Q: What does LAK on r²SCAN geometries give for an In atom (bonded to 5 O at 2.01 to 2.46 Å) in amorphous In-Ga-Zn-O (In:Ga:Zn = 1:4:1) (defect-free, quenched sample 5) (remark: such values missed their lab check, which had only other elements; a learned potential made the glass)?
A: The C_Q (e²qQ/h) of ¹¹⁵In is 387 MHz.

Task: estimate the PBEsol ΔSCF on r²SCAN+rVV10 geometries result for a C atom (in CF2; bonded to 2 F, and to F and Si of the surface) of reacted CF2 (turned into CF3 (with F from the slab, on Si)) on α-cristobalite-type SiO2(101) with a surface fluorine concentration of 4.9 × 10¹⁸ atoms m⁻² (coverage 0.61 per nm²) (remark: its lab check passed, but had no case like this; other products may be lower).
Answer: C 1s binding energy (referenced to the vacuum level of the adsorbate-free surface, calibrated to one measured line) 297.43 eV

Q: What does BEEF-vdW on rev-vdW-DF2 geometries give for an ordered monolayer of the thiol C6H5F9S (R-SH → RS* + ½ H2, R = 1H,1H,2H,2H-perfluorohexyl) on clean Pt(111) single-crystal surface (remark: this kind of calculation missed its lab check)?
A: The SAM packing density with the lowest energy per adsorbate (2.5 vs 3 vs 3.75) is 2.50 molecules/nm².

Q: What does transition-state theory with Eckart tunneling on r²SCAN-D4//ωB97X-D3(BJ) give for the protonolysis reaction RhF6 + CH3CH(CH3)OH → Rh(CH3CH(CH3)O)F5 + HF in the gas phase (remark: the same calculation in ωB97M-V missed its lab check on rates; in ωB97M-V at 300 °C it's limited by collisions, so only an upper bound; needs a change of spin, so may be far slower; overstated, as the saddle lies below the reactants)?
A: The quartet-channel log₁₀[k_HPL/(cm³ molecule⁻¹ s⁻¹)] at 100 °C is -15.8, the quartet-channel log₁₀[k_HPL/(cm³ molecule⁻¹ s⁻¹)] at 200 °C is -15.3, the quartet-channel log₁₀[k_HPL/(cm³ molecule⁻¹ s⁻¹)] at 300 °C is -14.9 and the quartet-channel log₁₀[k_HPL/(cm³ molecule⁻¹ s⁻¹)] at 400 °C is -14.6.

Task: estimate the PBE0-D3(BJ)/SMD//B3LYP-D4 result for the aqueous-phase oxidation of SiH(OH)2-GeH3 (a model cluster for SiGe) with H2SO5 at the Si-Ge bond (3 further explicit waters, etchant at 1 mol/L, its parts already together, multistep oxidation) (remark: this method missed its lab check; the change with temperature is unreliable; ωB97M-V's barriers for Ge and SiGe are far above those from measured etch rates).
Answer: log10 of the Eyring rate constant per bond (s⁻¹) at 80 °C and 1 M preassociated etchant 2.3 and log10 of the Eyring rate constant per bond (s⁻¹) at 130 °C and 1 M preassociated etchant 2.6

Q: What does harmonic transition-state theory on RPBE//rev-vdW-DF2 give for the reaction Cu(P(CH3)3)(acac)* → Cu(P(CH3)3)* + acac* on Al-terminated θ-CuAl2(001) precovered with 10.9 Al per nm² (1.83 nm² cell, acac: acetylacetonate) (remark: the surface itself rearranges; the layer rearranges into a higher form than its reference, and a lower one may exist; the saddle has no imaginary mode on a rigid slab; an earlier saddle may be higher)?
A: The common logarithm of the rate constant of the back reaction in s⁻¹ per site, at 300 °C and unit coverages is 0.4.

Q: What does DFT (r2SCAN) give for Hf on Ga's site next to interstitial O in beta-Ga2O3 in C2/m (in its lowest form at each charge) (remark: the pair may not be bound; not checked against measurements)?
A: The Ω_rel for q = +2 with E_F at the valence-band maximum is 14.8 Å3 and the relaxation volume (charge state +2, electron reservoir at the CBM) is 29.2 Å3.

Q: What does ωB97M-V//ωB97X-D3(BJ) give for gaseous Mo(vtms)(CO)5 (name: pentacarbonyl(vinyltrimethylsilane)molybdenum)?
A: The C 2p component of the MO hosting the attached electron after dissociation of the anion is 48 %, the Mo 4d component of the MO hosting the attached electron after dissociation of the anion is 20 %, the O 2p component of the MO hosting the attached electron after dissociation of the anion is 19 %, the excess-electron MO character beyond the occupied free-atom AO shells in the dissociated anion is 7 % and the excess-electron orbital RMS radius, dissociated anion is 2.3 Å.